First-principles data

Compound; Symmetry; System; Theory; Remark; Nuclear quadrupole coupling constant (NQCC) of gallium-69 [MHz]; net unpaired spin inside the atomic Voronoi polyhedron [electrons]
wurtzite GaN; P63mc; Pt on Ga's site, charge +1, spin 1, about Cs symmetry, nucleus: Ga with 4 N at 1.93 to 1.99 Å, 3.16 Å from the atom with the most spin, mean of 2 alike; PBEsol on HSE06 geometries; the ground state is unsure; 16.9; 0.001
beta-Ga₂O₃; -; Li_Ga-Li_Ga complex, charge -1, spin 1/2, on the Ga site with 4 O at a mean 1.84 Å and the Ga site with 4 O at a mean 1.84 Å, about C2 symmetry, nucleus: Ga with 4 O at 1.83 to 1.86 Å, 1.84 Å from the atom with the most spin, mean of 2 alike; PBEsol on HSE06 geometries; -; -14.0; -0.001